The (111) surface of RuIr3 [#221] (6.6 Å film) was studied in DFT-LDA, where its E_vac − EF equals 5.25 eV.
Within r2SCAN+SOC, an Ir-for-Si substitution in TaSi2 [#153] (1 in 18) (remark: doubtful: it includes the strain energy of another functional's geometry) is found to have a substitution energy of 1.01 eV.